Simulation summary

Calculations on a B atom occupying a C lattice site (BC) (site 2 of 4) in C7 Nb2 Ta5 (space group R-3m) (14.3% B-doped) with r²SCAN yield a lattice parameter along the a axis of 3.171 angstrom, a lattice constant c of 54.41 angstrom, a mean dopant-site bond length (CN = 6) of 2.269 angstrom and a volumetric strain based on volume per atom of 1.194 %.
Calculations on Co4 Nb3 Ta1 (space group Pm) with HSE06 (remark: doubtful: it includes the strain energy of another functional's geometry) yield a ΔH_mix relative to TaCo (Cmcm) and NbCo (Cmcm) of -0.491 meV/atom.
With optB86b-vdW+SOC, we obtain for a (100) slab of Ir2 Pu1 Si2 (space group P4/nmm) (film thickness 4.1 Å) (remark: not the ground state) a theoretical VBM–CBM gap of 0.00 eV.
With HSE06, we obtain for a neutral Ir-on-Zn antisite (IrZn) (14-fold site) in Ir4 Si1 Zn3 (space group I4/mmm) (32-atom cell, chemical potentials of the pure elements) (remark: doubtful: it includes the strain energy of another functional's geometry) a defect formation enthalpy ΔHf of 1.78 eV.
Calculations on Nb substituting for Ti (site 3 of 3) in Ti5B6 (space group Cmmm) (1 in 20) with PBEsol (remark: doubtful: the average over energy may be far from the value at the Fermi level itself, and can even change the other way) yield a density of states N(E) averaged over approximately EF ± 0.4 eV of 0.459 states/eV per atom.
With v2-sregTM, we obtain for P2 Pd1 S6 (space group C2) a theoretical Eg (direct) of 0.994 eV.
With HSE06, we obtain for the neutral Se vacancy (VSe) (site 1 of 5) in Pt3 Se5 Te3 Zr1 (space group P3m1) (periodic cell with 36 atoms) a density of states N(E) averaged over approximately EF ± 0.4 eV of 0.264 states/eV per atom.
Calculations on the neutral S vacancy (VS) in Na1 Rb1 S2 Zn1 (space group C2/c) (periodic cell with 30 atoms) with r²SCAN yield an average displacement of first-nearest-neighbor atoms away from the defect site of -0.357 angstrom and a largest displacement of a host atom of 0.529 angstrom.
Calculations on a (100) slab of Bi1 Ca1 Li1 (space group Pnma) (film thickness 11.5 Å) with HSE12s yield an E_vac − E_VBM of 3.71 eV.
With rev-vdW-DF2, we obtain for a (101) slab of In1 Pd4 Y5 (space group P4/mmm) (film thickness 13.7 Å) (remark: doubtful: it includes the strain energy of another functional's geometry) a surface energy γ of 1.56 J m⁻².
With r²SCAN, we obtain for the (010) surface of CrMoAs2 (space group Pmc21) (6.2 Å film) a density of states N(E) averaged over approximately EF ± 0.2 eV of 0.606 states/eV per atom.
Calculations on a (001) slab of Sb2 Sr1 Zn1 (space group Pnma) (film thickness 11.0 Å) with r²SCAN yield a surface energy γ of 0.66 J m⁻².
With HSE06, we obtain for Se4 V1 Zr1 (space group P21) (remark: doubtful: it includes the strain energy of another functional's geometry) a ΔEf of -1.02 eV per atom.
With HSE06, we obtain for a neutral Mn vacancy (7-fold site) in MnSe (space group R-3m) (24-atom cell, Se-rich) (remark: not the ground state; doubtful: it includes the strain energy of another functional's geometry) a defect formation enthalpy ΔHf of -0.48 eV.
Calculations on Mo2 O8 Pr1 Tl1 (space group P4/nnc) with r²SCAN yield a maximum local spin moment of 1.826 μB.
With GLLB-SC, we obtain for Ba1 Ga4 Sr1 Te8 (space group C222) (remark: doubtful) a hole effective mass (harmonic mean over directions) of 0.606 m₀.